DFT results

Ba4SiP4 [P4_2/nmc, tetragonal]
functional: r2SCAN+rVV10
volume per atom: 30.7 Å^3/atom

BaLuAgTe3 [Cmcm, orthorhombic]
functional: r2SCAN+rVV10
volume per atom: 31.3 Å^3/atom

K3BSe3 [C2/c, monoclinic]
functional: r2SCAN+rVV10
volume per atom: 29.8 Å^3/atom

C18H18Eu2N2O22 [P-1, triclinic]
functional: r2SCAN+rVV10
volume per atom: 9.8 Å^3/atom

BaCaF5 [Pmmm]
functional: r2SCAN meta-GGA
volume per atom: 14.6 Å^3/atom

Ag3ZrF8 [Pm-3m]
functional: r2SCAN meta-GGA
volume per atom: 13.5 Å^3/atom

Na4MgH6 [Cc, monoclinic]
functional: r2SCAN meta-GGA
volume per atom: 14.5 Å^3/atom

Ca2Al2Hf2O9 [Pbcn, orthorhombic]
functional: r2SCAN meta-GGA
volume per atom: 12.5 Å^3/atom